Computed values

According to Meep, on r2SCAN, TaMoN [#129] has a wire-grid extinction ratio at 365 nm of 51.7 dB and a wire-grid transmittance at 365 nm of 60 %. At the PBEsol level, Cu3SiH [Pm-3m] shows a shear modulus of 39 GPa and a Young's modulus of 109 GPa. At the HSE06 level, HfGeO$_4$ [#141] shows a calculated least direct gap of 6.19 eV. According to r²SCAN, V$_2$GaC [#194] has a bulk modulus of 189 GPa. According to r2SCANh, Mg$_2$ZnN$_2$ [#139] has a magnetic moment of 0.00 μB per atom. According to r²SCAN, Mg$_3$Ni$_{20}$B$_6$ [#225] has a formation energy of -0.29 eV per atom. According to r²SCAN, a (100) slab of inverse perovskite LiBaH$_3$ has a surface energy of 0.68 J/m². At the HSE06 level, calcite-type VBO3 [R-3c] (temperature: 300) shows a share of the heat-carrying phonons' scattering that is by four-phonon collisions at 300 K by the Boltzmann equation in HSE06 of 3.2 %, a free path beyond which half of the heat is carried at 300 K by the Boltzmann equation in HSE06 of 45.2 nm and a rise in the lattice thermal conductivity in HSE06 at 300 K with one isotope of each element of 0.9 %. At the r²SCAN level, KAgZn2As2Se6 [I222] shows a magnetic moment of 0.00 μB per atom. At the HSE06 level, Na$_4$Li$_{12}$In$_4$GeTe$_{12}$ [#197] shows a calculated least direct gap of 2.06 eV and a density of 4.34 g/cm³. At the r²SCAN level, BaRh3Ga2 [P6/mmm] shows a phonon-limited resistivity at 300 K of 12.9 μΩ cm. According to r2SCAN+U, AlTiBO5 [P-1] has a formation energy of -3.04 eV per atom. At the PBEsol level, a (201) slab of V$_4$C$_3$ [#65] shows a work function of 4.35 eV. According to G0W0 from r2SCAN, GaAl$_2$Bi$_2$ [#82] (start: r²SCAN) has a lifetime of electrons at 2 eV by G0W0 of 16.1 fs, an inelastic mean free path of electrons at 2 eV by G0W0 of 7.0 nm, a lifetime of holes at 2 eV by G0W0 of 2.8 fs, an inelastic mean free path of holes at 2 eV by G0W0 of 1.1 nm and an inelastic mean free path of electrons at 5 eV by G0W0 of 1.5 nm. At the r2SCAN+U level, CoCr(BO$_3$)$_2$ [#148] shows a magnetic moment of 0.00 μB per atom. At the Boltzmann equation in PET-MAD, on a structure that the potential relaxed and DFT didn't level, Cu2HgGeSe2S2 [Fmm2] (temperature: 300) shows a mean lattice thermal conductivity at 300 K by the Boltzmann equation in a learned potential of 1.42 W/(m K), a lattice thermal conductivity in its best direction at 300 K by the Boltzmann equation in a learned potential of 1.49 W/(m K), a lattice thermal conductivity in its worst direction at 300 K by the Boltzmann equation in a learned potential of 1.29 W/(m K), a ratio of the best direction's lattice thermal conductivity to the worst's at 300 K by the Boltzmann equation in a learned potential of 1.16, a mean lattice thermal conductivity with one isotope of each element at 300 K by the Boltzmann equation in a learned potential of 1.43 W/(m K) and a mean width of the phonons, as a share of their frequency, at 300 K by the Boltzmann equation in a learned potential of 4.10 %.